Simulation summary

Formula & Symmetry & Method & Result \\
\hline
Ba$_{2}$NiPdZn$_{6}$ intermetallic & Fm$\bar{3}$m, cubic & r2SCAN & highest NQR transition frequency for Zn 10.8 MHz \\
Ba2PdHfO6 & Fm-3m & r2SCAN & highest NQR transition frequency for O 2.24 MHz \\